[rev-vdW-DF2] macedonite (PbTiO3) (remark: doubtful): c lattice constant = 4.208 Å [measured: a = 3.902, c = 4.147 Å (tetragonal)]
[DFT-r2SCAN] tetragonal N5 Nb2 Ti3 [I4/mmm], +2% uniaxial deformation along [100]: c lattice constant = 21.51 Å, crystal density = 6.536 g cm⁻³, mean nearest-neighbour distance = 2.130 Å, shortest N–neighbor distance in the first coordination shell = 2.079 Å, largest N–ligand distance in the first coordination shell = 2.177 Å, average transverse strain = -0.529 %
[DFT-PBE] SiC [P3m1], +1.5% biaxial strain in the (10-10) plane: c lattice constant = 12.87 Å, crystal density = 3.078 g cm⁻³, mean nearest-neighbour distance = 1.903 Å, shortest Si–neighbor distance in the first coordination shell = 1.902 Å, largest Si–ligand distance in the first coordination shell = 1.931 Å, strain perpendicular to the (10-10) plane = -0.472 % [measured: unstrained SiC (phase not stated): density = 3200 kg/m³, or 3.2 g/cm³ (filament)]
[DFT-PBEsol] TaNb2Ru9 [P-3m1], -1.6% biaxial strain in the (10-10) plane: c lattice constant = 6.567 Å, crystal density = 12.61 g cm⁻³, mean nearest-neighbour distance = 2.679 Å, shortest Nb–neighbor distance in the first coordination shell = 2.679 Å, largest Nb–ligand distance in the first coordination shell = 2.738 Å, strain perpendicular to the (10-10) plane = 1.242 %
[DFT-PBEsol] tetragonal C3 Hf1 Ta2 [I4/mmm], +0.8% uniaxial deformation along [100]: c lattice constant = 13.45 Å, crystal density = 14.03 g cm⁻³, mean nearest-neighbour distance = 2.227 Å, shortest Hf–neighbor distance in the first coordination shell = 2.252 Å, largest Hf–ligand distance in the first coordination shell = 2.269 Å, average transverse strain = -0.199 %
[DFT-PBEsol] WTeO6 [P4/mmm] (remark: doubtful): c lattice constant = 3.795 Å
[DFT-PBEsol] body-centered tetragonal ZnO, -1.5% uniaxial deformation along [100]: c lattice constant = 3.261 Å, crystal density = 5.468 g cm⁻³, mean nearest-neighbour distance = 1.940 Å, shortest Zn–neighbor distance in the first coordination shell = 1.940 Å, largest Zn–ligand distance in the first coordination shell = 2.013 Å, average transverse strain = 0.549 % [measured: unstrained ZnO (wurtzite, P63mc): density = 5.67 g/cm³ (300 K)]
[DFT-PBEsol] delta′-Ti2N, +1% isotropic strain within the (100) plane: c lattice constant = 8.862 Å, crystal density = 4.849 g cm⁻³, mean nearest-neighbour distance = 2.041 Å, shortest Ti–neighbor distance in the first coordination shell = 2.041 Å, largest Ti–ligand distance in the first coordination shell = 2.082 Å, strain perpendicular to the (100) plane = -0.489 % [measured: unstrained Ti2N (P42/mnm): density = 4.913 g/cm³ (X-ray density); unstrained Ti2N (δ', I41/amd): a = 4.14, c = 8.805 Å (298 K, nominal composition, outside single-phase range)]
[DFT-PBE] hcp Cu [P63/mmc], +3% uniaxial strain along [11-20]: c lattice constant = 4.175 Å, crystal density = 8.705 g cm⁻³, mean nearest-neighbour distance = 2.562 Å, shortest Cu–neighbor distance in the first coordination shell = 2.562 Å, largest Cu–ligand distance in the first coordination shell = 2.648 Å, average transverse strain = -0.995 % [measured: unstrained Cu (fcc, Fm-3m): density = 8.94 g/cm³]
[PBE+D3(BJ)] rhombohedral Al2 S1 Se1 [R3m] (remark: doubtful): c lattice constant = 24.00 Å
[DFT-PBEsol] CoNiSi4 [R-3m], +1% uniaxial strain along [1-100]: c lattice constant = 36.99 Å, crystal density = 5.005 g cm⁻³, mean nearest-neighbour distance = 2.281 Å, shortest Ni–neighbor distance in the first coordination shell = 2.302 Å, largest Ni–ligand distance in the first coordination shell = 2.391 Å, average transverse strain = -0.284 %
[DFT-PBE] α-NaAlO2 [R-3m], -1% uniaxial strain along [1-100]: c lattice constant = 16.10 Å, crystal density = 3.508 g cm⁻³, mean nearest-neighbour distance = 2.044 Å, shortest Al–neighbor distance in the first coordination shell = 1.939 Å, largest Al–ligand distance in the first coordination shell = 1.958 Å, average transverse strain = 0.196 % [measured: NaAlO2 (α-NaFeO2 type, R-3m): a = 2.868, c = 15.88 Å (high-pressure form, synthesised at 110 kbar and 900 C), density = 3.61 g/cm³ (high-pressure form, synthesised at 110 kbar and 900 C)]
[rev-vdW-DF2] trigonal Ge2 S5 Se5 Sn3 [P3m1] (remark: doubtful): c lattice constant = 29.69 Å
[DFT-PBE] tetragonal Ca1 Fe2 O6 Sr1 [P4/mmm], -1.5% isotropic strain within the (100) plane: c lattice constant = 7.511 Å, crystal density = 5.102 g cm⁻³, mean nearest-neighbour distance = 2.040 Å, shortest Ca–neighbor distance in the first coordination shell = 2.616 Å, largest Ca–ligand distance in the first coordination shell = 2.696 Å, strain perpendicular to the (100) plane = 1.118 %
[r²SCAN+D3(BJ)] trigonal S [P3_221] (remark: doubtful): c lattice constant = 4.357 Å
[DFT-PBEsol] chalcopyrite CuInSe2, +1.6% isotropic strain within the (100) plane: c lattice constant = 11.79 Å, crystal density = 5.734 g cm⁻³, mean nearest-neighbour distance = 2.462 Å, shortest Cu–neighbor distance in the first coordination shell = 2.408 Å, largest Cu–ligand distance in the first coordination shell = 2.409 Å, strain perpendicular to the (100) plane = -2.181 % [measured: unstrained CuInSe2 (I-42d): density = 5.75 g/cm³; unstrained CuInSe2 (chalcopyrite, I-42d): a = 5.785, c = 11.56 Å (298 K)]